Simulation summary

Within r²SCAN, La2Ni4ZnTl3 (space group P-4m2) is found to have a calculated density of 9.734 g/cm3, an average nearest-neighbour interatomic distance of 2.686 Å, a unit-cell edge length a of 4.594 Å and an average Tl-site bond length (first coordination sphere) of 2.575 Å.
Within r²SCAN, RbGaHf2O6 (space group P4/mmm) ((110) in-plane biaxial strain of +4.5%, no out-of-plane cell relaxation) is found to have an average in-plane normal stress (+ tensile, − compressive) of 13.57 GPa.
Rh5Co (space group P-3m1) was studied in rVV10, where its density of states within about 0.2 eV of the Fermi energy equals 1.427 states/eV per atom, its near-EF spin polarization equals -8.08 % and its largest atomic spin magnetic moment equals 1.797 Bohr magnetons.
Mo3S5Se (space group R3) was studied in r2SCAN+rVV10, where its calculated density equals 5.096 g/cm3, its average nearest-neighbour interatomic distance equals 2.357 Å, its unit-cell edge length a equals 5.717 Å, its lattice parameter c equals 18.21 Å and its average Mo-site bond length (6 nearest neighbors) equals 2.460 Å.
Fe2C (space group I4/mcm) (at a pressure of 12 GPa) was studied in PBEsol+SOC, where its density of states within about 0.2 eV of the Fermi energy equals 0.972 states/eV per atom, its largest atomic spin magnetic moment equals 1.477 Bohr magnetons and its largest orbital moment magnitude on any atom equals 0.021 Bohr magnetons.
Ta2Nb3Hg (space group Cmmm) was studied in HSE, where its bulk modulus B equals 178 GPa.
Within r2SCAN+rVV10, NiAgAl2 (space group Imm2) is found to have a theoretical band gap Eg of 0.00 eV.
NaTi2Cl6 (space group P-31m) was studied in GGA-PBEsol (remark: doubtful: it relaxed to a cell whose proportions differ from the given one's by over 8%), where its E_form equals -1.69 eV/atom.